Calculated properties

crystal  space group  theory  result
LaSc5Al3  P6_3/mcm, No. 193  r²SCAN  Al 3p orbital occupancy per atom 2.7; EF-referenced center of mass of the occupied Al 3p partial DOS -1.71 eV
C15H13NO3  P-1  r2SCAN+rVV10  N 2p orbital occupancy per atom 1.8; occupied N 2p band centre relative to the VBM -8.31 eV